Mg3MnO4 in Pm-3m, no. 221
functional: r²SCAN+U
EFG Vzz (Mg): -0.034 ×10²¹ V/m²
EFG asymmetry parameter η at the Mg site: 0.00
Mg NQCC (absolute value): 0.163 MHz
position of the highest-frequency peak in the magnesium NQR spectrum: 0.049 MHz
EFG Vzz (Mn): 0.00 ×10²¹ V/m²